| Compound | Symmetry | System | Functional | Remark | Result |
|---|---|---|---|---|---|
| In2TeSe | #187 | - | PET-OMat-S+D3(BJ) (machine-learned potential) | without LO-TO splitting | highest phonon wavenumber at q = 0 (without LO–TO splitting) 210 cm^-1 |
| Zr3Fe2Cu | #65 | -1% isotropic strain within the (001) plane | PET-OMat-S (machine-learned potential) | - | cell volume per atom 16.2 Å³/atom |
| MgZn3SeTe3 | #160 | - | PET-MAD-S 1.6+D3(BJ) (machine-learned potential) | - | frequency of the lowest Γ-point optical mode (negative values denote imaginary frequencies) 32.38 cm^-1 |
| Fe2GaSi | #123 | - | RPA@PBEsol | doubtful: it includes the strain energy of another functional's geometry | heat of formation -0.21 eV/atom |